Computed values

We ran DFT-r2SCAN on an O atom (bonded to 2 Ga and 1 Zn; 2.50 Å from the defect) at interstitial H (charge -1; as H on metal; nearest metals Ga at 1.5 Å, Ga at 2.5 Å, Ga at 2.6 Å, Zn at 3.2 Å and Ga at 3.4 Å) in amorphous InGaZnO4 of low density (5.53 g/cm³) (remark: such values missed their lab check; a learned potential made the glass; usually not the lowest form at this charge; includes a lasting rearrangement of the glass) and found that its ¹⁷O quadrupolar coupling constant C_Q is 5.59 MHz and its EFG asymmetry parameter η is 0.65.
We ran r2SCAN+rVV10 on SiMeCl3 adsorbed on amorphous SiO2 with 4.1 OH per nm² (molecular adsorption, coverage 0.69 nm⁻²) (remark: one small patch, and a learned potential made the glass; the surface is metastable, as it has a lower form) and found that its min. d(H···Cl), H-bond with surface O-H as the donor is 2.42 angstrom, its maximum adsorption-induced Si–Cl bond length change is 0.027 angstrom, its maximum adsorption-induced Si–C bond length change is -0.007 angstrom and its maximum adsorption-induced C–H bond length change is -0.001 angstrom.